Relaxed structures from a DFT study of the aqueous cleavage of the Si-Si bond of SiH3-SiH3 (a cluster model of silicon) by HF; 4 further explicit waters

They can include metastable forms and fragments. Learned potentials proposed many of the starting structures.

The reactants' complex (1 F, 15 H, 4 O and 2 Si atoms, singlet), relaxed in B3LYP-D4 in a continuum of water:
22
pbc="F F F"
Si 0.488 -1.156 1.732
Si 0.991 -2.845 0.181
F -0.427 3.294 0.482
O -1.798 -0.312 -1.294
O 1.493 2.387 -0.64
O 0.77 0.225 -1.985
O -2.402 1.414 0.747
H 0.733 0.19 1.161
H 1.341 -1.316 2.94
H -0.936 -1.245 2.152
H 2.342 -2.632 -0.403
H 0.979 -4.169 0.86
H -0.006 -2.877 -0.919
H 2.145 2.088 0.014
H -1.921 -1.221 -0.982
H -2.036 0.264 -0.524
H 0.402 2.897 0.009
H 1.232 1.565 -1.158
H 0.775 0.361 -2.944
H -0.171 0.002 -1.755
H -1.695 2.093 0.711
H -2.3 0.992 1.614

The products' complex (1 F, 15 H, 4 O and 2 Si atoms, singlet), relaxed in B3LYP-D4 in a continuum of water:
22
pbc="F F F"
Si 0.307 2.244 1.491
Si 1.532 -1.802 1.202
F 1.228 2.737 2.791
O -0.971 1.561 -0.414
O 0.706 0.386 -2.29
O -0.649 -1.988 -1.919
O -2.303 -0.753 -0.121
H 0.094 3.526 0.794
H -0.861 1.661 2.175
H 1.225 1.29 0.845
H 0.124 -1.405 1.44
H 2.381 -1.289 2.306
H 2.004 -1.241 -0.085
H 1.627 -3.283 1.161
H -1.592 2.243 -0.716
H 1.575 0.303 -1.866
H 0.163 0.901 -1.648
H -2.113 -1.129 0.752
H -1.521 0.741 -0.261
H -1.082 -2.236 -2.749
H -1.757 -1.287 -0.753
H -0.118 -1.181 -2.133

An intermediate (1 F, 15 H, 4 O and 2 Si atoms, singlet), relaxed in B3LYP-D4 in a continuum of water:
22
pbc="F F F"
Si -0.189 2.566 -0.105
Si -1.782 0.842 -0.069
F 0.55 1.958 1.576
O -0.99 -3 -0.194
O 1.558 -0.103 -2.033
O 1.293 -1.768 -0.066
O 1.422 -0.409 2.053
H -0.43 3.85 0.614
H -0.752 3.074 -1.464
H 1.175 2.289 -0.663
H -1.709 0.066 -1.342
H -1.713 -0.153 1.04
H -3.154 1.432 -0.027
H 0.394 -2.241 -0.113
H -1.66 -2.544 0.341
H -0.942 -3.897 0.176
H 0.817 -0.154 -2.659
H 1.5 0.794 -1.654
H 1.365 -1.123 -0.853
H 1.327 -1.208 0.817
H 1.067 0.513 1.882
H 0.852 -0.785 2.742
